{"formula": "amorphous HfO2 with 6.7 OH per nm²", "case": "reaction O-H* + HfCpCl3 → O-Hf(C5H5)Cl2* + HCl (HfCpCl3 = trichloro(cyclopentadienyl)hafnium) at a full inhibitor layer of acetylacetone (enol) (bound by Hacac + OH* → C5H7O2* + H2O; 3.3 per nm²), less one molecule per cell,, 1.19 nm² cell", "xc": "r2SCAN+rVV10", "remark": "not checked against measurements; from a constrained structure, not a true saddle; one patch of a glass that a learned potential made; the inhibitors move aside, over an unknown barrier; the true top may be higher", "ETS relative to the separated reactants [eV]": 0.27, "surface reaction barrier starting from the adsorbed state [eV]": 0.78, "shift of the transition-state energy by the inhibitor, inhibited less uninhibited surface, each at its best site [eV]": 1.48}
{"formula": "NiAl(110) (clean surface)", "case": "reaction MoO2Cl2 → MoO2Cl2* (between the inhibitors) at a full inhibitor layer of butanethiol (bound by BuSH → C4H9S* + ½ H2; 6.5 per nm²), less one molecule per cell,, 0.92 nm² supercell, gas pressure 10 Pa", "xc": "transition-state theory on r2SCAN+rVV10", "remark": "not checked against measurements; from a constrained structure, not a true saddle; the adsorbed precursor is ionized, so this holds only at about one per cell; the reference layer relaxed to a lower form; the top may be a constrained point on the way into the layer; with estimated vibrations", "log10 of the frequency factor for reaction of the adsorbed molecule in s⁻¹ at 400 °C": 12.2, "log10 of the rate constant from the adsorbed state in s⁻¹ at 400 °C": 5.6}
{"formula": "bare W(110)", "case": "reaction C2F3O* + H2 → C2HF3O + H* at a full inhibitor layer of CF3COOH (bound by CF3COOH → C2OF3* + O* + ½ H2; 3.4 per nm²), 1.48 nm² cell", "xc": "r2SCAN+rVV10", "remark": "this method missed its lab check on layers' densities and losses", "surface reaction barrier starting from the adsorbed state [eV]": 0.03, "ETS relative to the separated reactants [eV]": -0.10, "largest on-path barrier, referenced to a local minimum along the path [eV]": 1.13, "ΔE_rxn (separated reactants → adsorbed products) [eV]": -0.53, "overall reaction energy, separated reactants to separated products [eV]": 1.81, "E_des of the gaseous product [eV]": 2.34}
{"formula": "clean Mo(110)", "case": "reaction MoF6 → MoF6* (between the inhibitors) at a full inhibitor layer of trimethoxy(propyl)silane (bound by Si(nPr)(OMe)3 → SiC5H13O2* + CH2O* + ½ H2; 2.0 per nm²), 1.54 nm² supercell, gas pressure 10 Pa", "xc": "transition-state theory on rev-vdW-DF2//r2SCAN+rVV10", "remark": "not checked against measurements; from a constrained structure, not a true saddle; the adsorbed precursor is ionized, so this holds only at about one per cell; the top may be a constrained point on the way into the layer; with estimated vibrations", "Arrhenius activation energy at 400 °C, relative to the adsorbed state [eV]": 0.38, "log10 of the rate constant from the adsorbed state in s⁻¹ at 400 °C": 9.3}
{"formula": "bare TiN(100)", "case": "reaction [CH3O3S]* + Ru(tmm)(CO)3 → [CH3O3S]Ru(tmm)(CO)2* + CO (Ru(tmm)(CO)3 = tricarbonyl(trimethylenemethane)ruthenium) at a full inhibitor layer of methanesulfonic acid (bound by MeSO3H → CH3SO3* + ½ H2; 5.6 per nm²), 1.78 nm² cell, gas at 10 Pa", "xc": "transition-state theory on optB88-vdW//r2SCAN+rVV10", "remark": "not checked against measurements; its electronic state is in doubt; with estimated vibrations", "Arrhenius activation energy at 250 °C, relative to the adsorbed state [eV]": 1.68, "log10 of the rate constant from the adsorbed state in s⁻¹ at 250 °C": -4.9}
{"formula": "2×1 reconstruction of the Si0.5Ge0.5 (100) surface terminated with one chlorine per dimerized atom", "case": "SiH3Cl adsorbed, 1.22 nm² supercell, gas pressure 10 Pa", "xc": "transition-state theory on ωB97M-V//r2SCAN+rVV10", "remark": "not checked against measurements; one random arrangement of the alloy", "log10 of the fractional coverage of physisorbed or chemisorbed intact molecules in equilibrium with the gas at 250 °C, not counting reactions": -9.1}
{"formula": "hydroxylated hexagonal La2O3(0001), with 10.0 OH per nm²", "case": "reaction C6H6N* + H* → aniline at a full inhibitor layer of aniline (bound by aniline + OH* → C6H6N* + H2O; 3.3 per nm²), 1.20 nm² cell", "xc": "HSE06-D3(BJ)//r2SCAN+rVV10", "remark": "r2SCAN+rVV10 missed its lab check on layers' densities and losses; the slab has a lower form; the surface has many forms, and lower ones may exist", "activation energy [eV]": 0.87, "heat of reaction at the DFT energy level (ΔE), to adsorbed products [eV]": 0.46}
{"formula": "amorphous WO3 with 4.1 OH per nm² (a model of tungsten's native oxide), carrying the product of O-H* + Mo(MeCp)(CO)2(NO) → O-Mo(CO)2(NO)* + MeCpH", "case": "reaction Mo(CO)2(NO)* + H2 → MoH(CO)2(NO)* + H* (with that H on an atom that held the fragment), 1.46 nm² supercell, gas pressure 10 Pa", "xc": "transition-state theory on optB88-vdW//r2SCAN+rVV10", "remark": "not checked against measurements; a lower path may exist; includes a rearrangement of the surface; one patch of a glass that a learned potential made; the path was followed in a higher electronic state; the precursor's own reaction is doubtful; the product can fall back, so it assumes a further step that takes 1 s; with estimated vibrations", "lg(r_net / s⁻¹) per site, competing pathways excluded, T = 150 °C": -20.4, "lg(r_net / s⁻¹) per site, competing pathways excluded, T = 250 °C": -18.2, "lg(r_net / s⁻¹) per site, competing pathways excluded, T = 350 °C": -16.7, "lg(r_net / s⁻¹) per site, competing pathways excluded, T = 450 °C": -15.6}
{"formula": "a-SiO2 (4.1 OH/nm²)", "case": "reaction O-H* + Co(iPr-amd)2 → O-Co(iPr-amd)* + HiPr-amd (Co(iPr-amd)2 = bis(N,N'-diisopropylacetamidinato)cobalt) at a full inhibitor layer of (dimethylamino)trimethylsilane (bound by SiMe3(NMe2) + H* → SiC3H9* + C2H7N; 2.8 per nm²), less one molecule per cell,, 1.45 nm² surface unit cell", "xc": "ωB97M-V//r2SCAN+rVV10", "remark": "not checked against measurements; one patch of a glass that a learned potential made; the slab has a lower form", "ETS relative to the separated reactants [eV]": -0.61, "surface reaction barrier starting from the adsorbed state [eV]": 0.32, "shift of the transition-state energy by the inhibitor, inhibited less uninhibited surface, each at its best site [eV]": 0.36, "ΔE_rxn (separated reactants → adsorbed products) [eV]": -1.56, "overall reaction energy, separated reactants to separated products [eV]": -0.11}
{"formula": "a-Al2O3 (7.2 OH/nm²)", "case": "reaction O-H* + MoO2(acac)2 → O-MoO2(acac)* + Hacac (MoO2(acac)2 = bis(acetylacetonato)dioxomolybdenum) at a full inhibitor layer of bis(dimethylamino)dimethylsilane (bound by SiMe2(NMe2)2 + H* → SiC4H12N* + C2H7N; 1.8 per nm²), 1.11 nm² surface unit cell", "xc": "rev-vdW-DF2//r2SCAN+rVV10", "remark": "not checked against measurements; one patch of a glass that a learned potential made; the slab has a lower form", "ΔE_rxn (separated reactants → adsorbed products) [eV]": -1.04, "overall reaction energy, separated reactants to separated products [eV]": -0.44}
{"formula": "Si(100)(2×1) saturated with one NH2/H pair per dimer (all NH2 on one side of the row)", "case": "reaction [C4H9S]* + HfCl4 → Cl* + [C4H9S]HfCl3 at a full inhibitor layer of butanethiol (bound by BuSH + NH2* → C4H9S* + NH3; 3.4 per nm²), less one molecule per cell,, 1.18 nm² supercell, gas pressure 10 Pa", "xc": "transition-state theory on r2SCAN+rVV10", "remark": "not checked against measurements; an unconfirmed saddle; with estimated vibrations", "Arrhenius activation energy at 250 °C, relative to the adsorbed state [eV]": 1.42, "log10 of the frequency factor for reaction of the adsorbed molecule in s⁻¹ at 250 °C": 13.1, "log10 of the rate constant from the adsorbed state in s⁻¹ at 250 °C": -0.6, "log10 of the rate constant of the reverse reaction in s⁻¹ at 250 °C": 6.9, "log10 of the reactive sticking probability at 250 °C": -5.4}
{"formula": "a-MoO3 surface (4.1 OH nm⁻²) representing the native oxide of molybdenum", "case": "reaction Ru(EtCp)2 → C14H17Ru* + H* (by C-H scission; Ru(EtCp)2 = bis(ethylcyclopentadienyl)ruthenium) at a full inhibitor layer of pyridine (bound by pyridine → C5H4N* + H*; 2.0 per nm²), less one molecule per cell,, 1.46 nm² surface unit cell", "xc": "r2SCAN+rVV10", "remark": "not checked against measurements; an unconfirmed saddle; its electronic state is in doubt; one patch of a glass that a learned potential made", "ETS relative to the separated reactants [eV]": 1.22, "surface reaction barrier starting from the adsorbed state [eV]": 2.20, "shift of the transition-state energy by the inhibitor, inhibited less uninhibited surface, each at its best site [eV]": 1.16}
{"formula": "clean Ru(0001)", "case": "reaction Ru(tmm)(CO)3 → Ru(tmm)(CO)2* + CO* (Ru(tmm)(CO)3 = tricarbonyl(trimethylenemethane)ruthenium) at a full inhibitor layer of (dimethylamino)dimethyl(octyl)silane (bound by SiMe2(nOct)(NMe2) → SiC12H28N* + ½ H2; 1.9 per nm²), less one molecule per cell,, 1.57 nm² surface unit cell", "xc": "optB88-vdW//r2SCAN+rVV10", "remark": "not checked against measurements; the reference layer relaxed to a lower form", "ΔE_rxn (separated reactants → adsorbed products) [eV]": -2.68}
{"formula": "model of the native oxide film on cobalt, wurtzite CoO(0001) with bridging OH at a surface density of 5.7 nm⁻²", "case": "reaction O-H* + Ru(tmm)(CO)3 → O-Ru(CO)3(tmm·H)* (Ru(tmm)(CO)3 = tricarbonyl(trimethylenemethane)ruthenium) at a full inhibitor layer of butylphosphonic acid (bound by BuPO3H2 → PC4H10O3* + H*; 2.8 per nm²), less one molecule per cell,, 1.40 nm² supercell, gas pressure 10 Pa", "xc": "transition-state theory on rev-vdW-DF2//r2SCAN+rVV10", "remark": "not checked against measurements; the reference layer relaxed to a lower form; this method nearly closes the oxide's gap; with estimated vibrations", "Arrhenius activation energy at 250 °C, relative to the adsorbed state [eV]": 1.43, "log10 of the rate constant from the adsorbed state in s⁻¹ at 250 °C": -0.8, "log10 of the rate constant of the reverse reaction in s⁻¹ at 250 °C": 3.6, "log10(forward TOF / s⁻¹) at 250 °C, without the back reaction": -7.3}
{"formula": "clean Cu(111)", "case": "reaction Hf(OiPr)4 → C12H27HfO4* + H* (by C-H scission; Hf(OiPr)4 = tetraisopropoxohafnium) at a full inhibitor layer of aniline (bound by aniline → C6H6N* + ½ H2; 5.4 per nm²), 1.48 nm² supercell, gas pressure 10 Pa", "xc": "transition-state theory on optB88-vdW//r2SCAN+rVV10", "remark": "not checked against measurements; a higher saddle may lie on the way; a surface atom is drawn up, over an unknown barrier; an unconfirmed saddle; the inhibitors move aside, over an unknown barrier; with estimated vibrations", "log10 of the rate constant from the adsorbed state in s⁻¹ at 250 °C": -8.7, "log10 of the rate constant of the reverse reaction in s⁻¹ at 250 °C": 9.1, "log10 of the reactive sticking probability at 250 °C": -19.1}
{"formula": "clean Co(0001)", "case": "reaction MoO2Cl2 → MoO2Cl2* (between the inhibitors) at a full inhibitor layer of butanal (bound by butanal → C4H7O* + ½ H2; 6.1 per nm²), less one molecule per cell,, 1.47 nm² surface unit cell", "xc": "rev-vdW-DF2//r2SCAN+rVV10", "remark": "not checked against measurements; the inhibitors move aside, over an unknown barrier; the reference layer relaxed to a lower form", "ΔE_rxn (separated reactants → adsorbed products) [eV]": -1.30}
{"formula": "a-TiO2 (4.1 OH/nm²)", "case": "reaction O-[C3H9Si]* + HfCl4 → O-HfCl3* + [C3H9Si]Cl at a full inhibitor layer of (dimethylamino)trimethylsilane (bound by SiMe3(NMe2) + H* → SiC3H9* + C2H7N; 3.4 per nm²), 1.46 nm² supercell, gas pressure 10 Pa", "xc": "transition-state theory on rev-vdW-DF2//r2SCAN+rVV10", "remark": "not checked against measurements; from a constrained structure, not a true saddle; includes a rearrangement of the surface; one patch of a glass that a learned potential made; the top may be a constrained point on the way into the layer; with estimated vibrations", "log10 of the rate constant of the reverse reaction in s⁻¹ at 250 °C": 1.8}
{"formula": "a-Si3N4 with an areal density of 4.3 per nm² for NH2 and 4.3 per nm² for NH", "case": "reaction N-[C6H12BO2]* + Hf(NMe2)4 → N-Hf(NMe2)3* + [C6H12BO2]NMe2 (Hf(NMe2)4 = tetrakis(dimethylamido)hafnium) at a full inhibitor layer of pinacolborane (bound by HBpin + H* → BC6H12O2* + H2; 1.7 per nm²), 1.16 nm² supercell, gas pressure 10 Pa", "xc": "transition-state theory on HSE06-D3(BJ)//r2SCAN+rVV10", "remark": "not checked against measurements; its edge-sharing tetrahedra may be unusually reactive; one patch of a glass that a learned potential made; the slab has a lower form; with estimated vibrations", "lg(r_net / s⁻¹) per site, competing pathways excluded, T = 150 °C": -26.2, "lg(r_net / s⁻¹) per site, competing pathways excluded, T = 250 °C": -22.8, "lg(r_net / s⁻¹) per site, competing pathways excluded, T = 350 °C": -20.5}
{"formula": "clean C54-TiSi2(001)", "case": "reaction Ru(C6H6)(chd) → Ru(C6H6)* + chd* (Ru(C6H6)(chd) = (benzene)(1,3-cyclohexadiene)ruthenium), 1.57 nm² supercell, gas pressure 10 Pa", "xc": "transition-state theory on optB88-vdW//r2SCAN+rVV10", "remark": "r2SCAN+rVV10 missed its lab check on sticking probabilities; from a constrained structure, not a true saddle; the adsorbed molecule has a nearly broken bond; the slab has a lower form; with estimated vibrations", "log10 of the rate constant from the adsorbed state in s⁻¹ at 250 °C": 7.4}
{"formula": "amorphous Ta2O5 with 4.7 OH per nm², carrying the product of O-H* + MoOF4 → O-MoOF3* + HF", "case": "H2 adsorbed, 1.27 nm² cell", "xc": "transition-state theory on rev-vdW-DF2//r2SCAN+rVV10", "remark": "not checked against measurements; one patch of a glass that a learned potential made; the precursor's own reaction is doubtful; the slab has a lower form", "lg(k_des/s⁻¹), molecular desorption, T = 150 °C": 12.4, "lg(k_des/s⁻¹), molecular desorption, T = 250 °C": 12.4, "lg(k_des/s⁻¹), molecular desorption, T = 350 °C": 12.3, "lg(k_des/s⁻¹), molecular desorption, T = 450 °C": 12.3}
{"formula": "bare cubic TaN(100), distorted", "case": "reaction HfCp(OMe)3 → C8H13HfO3* + H* (by C-H scission, with the H going to the surface's N; HfCp(OMe)3 = (cyclopentadienyl)trimethoxohafnium), 1.54 nm² surface unit cell", "xc": "RPBE//r2SCAN+rVV10", "remark": "r2SCAN+rVV10 missed its lab check on barriers; a structure isn't fully relaxed; its electronic state is in doubt; the ideal slab's distortion is peculiar to this cell", "ETS relative to the separated reactants [eV]": 0.43}
{"formula": "clean Mo(110) compared with amorphous SiO2 with an OH density of 4.1 nm⁻²", "case": "initial uptake of AlCl3 with no inhibitor, p_precursor = 10 Pa", "xc": "transition-state theory on optB88-vdW//r2SCAN+rVV10 (no better than guessing on published processes)", "remark": "r2SCAN+rVV10 missed its lab check on sticking probabilities; first steps on ideal surfaces, not a film's selectivity; one patch of a glass that a learned potential made; the reference surface relaxed to a lower form; the slab has a lower form; this approach missed its lab check on selectivity; uptake on Mo(110) may be too high; uptake on SiO2 may be too high", "base-10 logarithm of the uptake rate on Mo(110) relative to SiO2 at 150 °C": 0.0, "base-10 logarithm of the uptake rate on Mo(110) relative to SiO2 at 250 °C": 0.0, "base-10 logarithm of the uptake rate on Mo(110) relative to SiO2 at 350 °C": 0.0}